First-principles data

When Na2 O4 Pu1 [Pbam, no. 55] is calculated with DFT (r2SCAN), the energy above hull is 0.0 meV/atom, the cohesive energy is 4.86 eV/atom, the density is 6.24 g/cm³ and the formation energy with spin-orbit coupling is -2.531 eV/atom.
We ran r²SCAN shifted to the HSE06 gap on Na4LiBiO5 [C2/m] and found that its refractive index at long wavelengths is 1.85, its electronic permittivity is 3.44, its refractive index at 589 nm is 1.94, its birefringence at long wavelengths is 0.075, its birefringence at 589 nm is 0.088 and its onset of direct absorption at 1 per μm is 3.09 eV.
When BaSc2O4 [Pnma] is calculated with DFT (r2SCAN), the bulk modulus is 146 GPa.
We ran DFT (r2SCAN) on Cu1 Fe1 S4 [P2/m, no. 10] and found that its unscreened plasma energy of free electrons is 2.42 eV, its least unscreened plasma energy over polarisations is 2.16 eV, its sunlight absorbed by an opaque piece is 62 %, its daylight through a 10 nm film is 43 %, its width of hyperbolic range is 0.00 eV and its mean interband ε2 from 800 to 2500 nm is 13.
We ran DFT (r2SCAN) on Au1 Pd9 Sc2 [P4/mmm, no. 123] and found that its resistivity times mean free path along worst axis is 18.2 ×10⁻¹⁶ Ω m².
When Br1 Ge1 I3 [Pmn21, no. 31] is calculated with r²SCAN+rVV10, the nearest neighbours (Ge–Br) is 2.31 Å and the nearest neighbours (Ge–I) is 2.50 Å.
We ran r²SCAN+rVV10 on AsS2 [P21] and found that its electrons per atom (filled shells, As 4s) is 1.8, its band centre from the valence band top (filled shells, As 4s) is -10.21 eV, its electrons per atom (filled shells, As 4p) is 2.7, its electrons per atom (filled shells, S 3p) is 4.3 and its band centre from the valence band top (filled shells, S 3p) is -3.01 eV.
We ran DFT (r2SCAN) on C3 Sc4 Sn3 Ta2 [C2/c, no. 15] and found that its resistivity times mean free path along worst axis is 39.8 ×10⁻¹⁶ Ω m².
We ran DFT (r2SCAN) on As1 C2 Cr4 Ge1 [P-6m2, no. 187] and found that its nearest neighbours (Cr–C) is 2.03 Å, its nearest neighbours (Cr–As) is 2.54 Å and its nearest neighbours (Cr–Ge) is 2.66 Å.
We ran DFT (r2SCAN) on Au1 Mg1 Zn1 Zr1 [F-43m, no. 216] and found that its colour CIELAB (L*) is 75, its colour CIELAB (a*) is -1, its colour CIELAB (b*) is 5 and its colour CIELAB (C*) is 5.
We ran r²SCAN+rVV10 on Ho1 Sc2 Se6 Tl3 [C2/m, no. 12] and found that its electron density of states mass is 3.3 m_e, its effective density of conduction states at 300 K is 1.5e+20 per cm³, its distance to the next conduction band is 0.00 eV, its hole mass is 0.27 m_e, its hole density of states mass is 0.32 m_e and its effective density of valence states at 300 K is 4.5e+18 per cm³.
When Au1 Ba2 Ge3 Zn4 [P-4m2, no. 115] is calculated with DFT (r2SCAN), the resistivity times mean free path along worst axis is 53.9 ×10⁻¹⁶ Ω m².
We ran r²SCAN+rVV10 on Cr1 Se6 V2 [C2/m, no. 12] and found that its states at the Fermi level per eV per atom of its element (Cr 3d) is 0.32, its states at the Fermi level per eV per atom of its element (V 3d) is 0.82 and its states at the Fermi level per eV per atom of its element (Se 4p) is 0.18.
We ran DFT (r2SCAN) on Pd1 S8 V4 [I-4m2, no. 119] and found that its field gradient Vzz (V) is 0.79 ×10²¹ V/m², its field gradient's asymmetry (V) is 0.68, its quadrupole coupling size (V) is 0.998 MHz and its highest NQR line (V) is 0.203 MHz.
When Br6 Ce1 Fe1 [P-31m, no. 162] is calculated with r²SCAN+U+rVV10 shifted to the HSE06 gap, the refractive index at long wavelengths is 2.10, the electronic permittivity is 4.41, the refractive index at 589 nm is 2.52, the birefringence at long wavelengths is 0.231, the birefringence at 589 nm is 0.781 and the onset of direct absorption at 1 per μm is 2.09 eV.
We ran DFT (r2SCAN) on In9 Mg1 Sc2 [P4/mmm, no. 123] and found that its electrons per atom (filled shells, Sc 3d) is 2.0, its band centre from the Fermi level (filled shells, Sc 3d) is -1.77 eV, its electrons per atom (filled shells, In 5s) is 1.2, its band centre from the Fermi level (filled shells, In 5s) is -5.46 eV, its electrons per atom (filled shells, In 5p) is 2.1 and its band centre from the Fermi level (filled shells, In 5p) is -3.54 eV.
When Au2 Cu1 Mn1 [I4/mmm, no. 139] is calculated with DFT (r2SCAN), the interband ε2 (3 eV) is 11 and the interband ε2 (5 eV) is 4.7.
When Cl6 I1 Os1 [C2/m, no. 12] is calculated with r²SCAN+rVV10, the mean Bader charge (Os) is 1.67 e, the mean Bader charge (I) is 0.47 e and the mean Bader charge (Cl) is -0.36 e.
When CsPbAsO4 [P21/m] is calculated with r²SCAN with spin–orbit coupling, the valence spin splitting is 0.00 meV, the valence spin splitting coefficient α is 0.00 eV Å, the conduction spin splitting is 0.00 meV and the conduction spin splitting coefficient α is 0.00 eV Å.
When C4HClN2S2 [P21/c] is calculated with r²SCAN+rVV10, the nearest neighbours (C–H) is 1.08 Å, the nearest neighbours (C–N) is 1.16 Å, the nearest neighbours (C–C) is 1.37 Å, the nearest neighbours (N–S) is 1.63 Å, the nearest neighbours (C–Cl) is 1.72 Å and the nearest neighbours (C–S) is 1.74 Å.
We ran DFT (r2SCAN) on PuAl3 [Pm-3m] and found that its interband ε2 (3 eV) is 19 and its interband ε2 (5 eV) is 9.9.
We ran DFT (r2SCAN) on Pd5HgP [P4/mmm] and found that its computed band gap is 0.00 eV.
When Ca3 In4 Sc1 [P4/mmm, no. 123] is calculated with DFT (r2SCAN), the computed band gap is 0.00 eV.
We ran DFT (r2SCAN) on Ba1 O8 Pt1 S2 [C2/m, no. 12] and found that its hole mass (along b) is 1.5 m_e and its hole mass (along c) is 8.7 m_e.
We ran DFT (r2SCAN) on Ga2 Hf1 Ir3 [P4/mmm, no. 123] and found that its mean interband ε2 from 800 to 2500 nm is 12.
When Bi1 O8 Sr6 [Fm-3m, no. 225] is calculated with DFT (r2SCAN), the colour CIELAB (L*) is 43, the colour CIELAB (a*) is -7, the colour CIELAB (b*) is 6 and the colour CIELAB (C*) is 10.
When B2 ScAl [Pm-3m, no. 221] is calculated with DFT (r2SCAN), the bulk modulus is 82 GPa.
We ran DFT (r2SCAN) on kasolite (PbUSiO6·H2O) and found that its mean Bader basin volume (Pb) is 22.7 Å³, its mean Bader basin volume (U) is 14.2 Å³, its mean Bader basin volume (H) is 1.9 Å³, its mean Bader basin volume (Si) is 2.9 Å³ and its mean Bader basin volume (O) is 15.3 Å³.
We ran r²SCAN+rVV10 on Cs2PbAt2Cl2 [I4/mmm] and found that its formation energy is -1.59 eV/atom.
When MgCoB [P4/nmm] is calculated with DFT (r2SCAN), the permittivity at 633 nm (ε1) is -3.0 and the permittivity at 633 nm (ε2) is 17.
When Eu4Os6O19 [I23] is calculated with DFT (r2SCAN), the volume is 12.8 Å³/atom.
We ran r²SCAN+rVV10 on Ac3 Ce1 Rb4 S8 [R-3m, no. 166] and found that its electron mass (in the ab plane) is 11 m_e.